DFT results

Ba2Zn3Sn [No. 69]; r²SCAN; Ba-5d N(EF) per eV per Ba atom 0.55; Zn-3d N(EF) per eV per Zn atom 0.004; Sn-5s N(EF) per eV per Sn atom 0.020; Sn-5p N(EF) per eV per Sn atom 0.34
LaCo2 [No. 191]; r²SCAN; La-5d N(EF) per eV per La atom 0.19; La-4f N(EF) per eV per La atom 0.024; Co-3d N(EF) per eV per Co atom 0.24
Ta6Nb [No. 148]; r²SCAN; Ta-5d N(EF) per eV per Ta atom 1.06; Nb-4d N(EF) per eV per Nb atom 1.03
AgIn [Pmmn]; r²SCAN; Ag-4d N(EF) per eV per Ag atom 0.046; In-5s N(EF) per eV per In atom 0.11; In-5p N(EF) per eV per In atom 0.31
Pt8Cu2Sb [No. 12]; r²SCAN; Pt-5d N(EF) per eV per Pt atom 0.91; Cu-3d N(EF) per eV per Cu atom 0.22; Sb-5s N(EF) per eV per Sb atom 0.11; Sb-5p N(EF) per eV per Sb atom 0.25
MgAu2Zn2Ga2 [No. 12]; r²SCAN; Au-5d N(EF) per eV per Au atom 0.060; Zn-3d N(EF) per eV per Zn atom 0.005; Ga-4s N(EF) per eV per Ga atom 0.060; Ga-4p N(EF) per eV per Ga atom 0.32
CePt3Si [No. 99]; r²SCAN; Ce-5d N(EF) per eV per Ce atom 0.71; Ce-4f N(EF) per eV per Ce atom 1.46; Pt-5d N(EF) per eV per Pt atom 0.28; Si-3p N(EF) per eV per Si atom 0.43
Ta6NbRu3 [No. 11]; r²SCAN; Ta-5d N(EF) per eV per Ta atom 0.41; Nb-4d N(EF) per eV per Nb atom 0.74; Ru-4d N(EF) per eV per Ru atom 0.33